Simulation summary

Formula, Symmetry, Case, Functional, Remark, Surface energy per unit area [J/m2]
orthorhombic lanthanum tantalate, -, "(110) facet, 11.4 Å film", DFT (r2SCAN), -, 0.98
VMoN2, P-6m2, "(11-20) surface, 7.0 Å film", PET-OMAD-S (machine-learned potential), -, 2.83
LaPdNiSb2, "P4/nmm, no. 129", "(100) facet, 9.1 Å film", BEEF-vdW, doubtful: it includes the strain energy of another functional's geometry, 0.82
ZrIn2Al, "I4/mmm, no. 139", "(100) facet, 10.3 Å film", hybrid DFT (HSE06), doubtful: it includes the strain energy of another functional's geometry, 1.42